DFT results

Compound	Space group	System	Functional	Remark	Result
LiGaSTe	#156	-	SevenNet-l3i5 (machine-learned potential)	without LO-TO splitting	highest-frequency Γ mode without LO–TO splitting 307 1/cm
BiSbTe₃	-	2D form, biaxially strained in plane by +1.6%	DFT (PBEsol)	-	ionization potential (IP) 5.24 eV
PdCoSi₄	#123	+2.25% (001) biaxial strain	PET-OMAD-S (machine-learned potential)	-	strain-induced change in total energy 6.278 meV/atom; mean in-plane stress σ_∥ (positive = tensile) 3.171 GPa
Lu₂CoAl₈	#123	-	DFT-LDA	doubtful: it includes the strain energy of another functional's geometry	enthalpy of formation -0.49 eV per atom
NbWS₄	-	2D form, biaxially strained in plane by +3.6%	DFT (PBE)	-	density of states N(E) averaged over approximately E_F ± 0.2 eV 0.403 states/eV per atom; strain-induced change in total energy 35.36 meV/atom; average in-plane stress (tensile positive) 4.917 N/m
Al2AsP	P-4m2	-1% uniaxial strain along [110]	HSE06 hybrid DFT	-	calculated electronic band gap 2.02 eV
BiNb₂SbS₄	#164	+1% (0001) biaxial strain	DFT-LDA	doubtful	density of states N(E) averaged over approximately E_F ± 0.2 eV 0.234 states/eV per atom
Ge₅C₃	#8	+3% (001) biaxial strain	DFT (PBEsol)	-	unit-cell edge length a 11.24 angstrom; b 3.464 angstrom; length of lattice vector c 6.194 angstrom; density ρ 5.550 g cm⁻³; avg. NN distance r_NN 1.925 angstrom; smallest first-neighbour distance of germanium 1.988 angstrom
MgRh₄O₈	#160	-	MACE-MPA-0 (machine-learned potential)	-	lowest zone-center optical phonon frequency (negative if imaginary) 122.2 1/cm
Co₅Cu	#189	+2.4% uniaxial strain parallel to [11̄00]	DFT-LDA	-	net magnetization 1.28 μ_B/atom
MnVC2	P-6m2	-2% uniaxial strain along [0001]	DFT (PBEsol)	-	V/N 8.2 Å3/atom
NbV₃O₈	#12	-	WC	-	net magnetization 0.33 μ_B/atom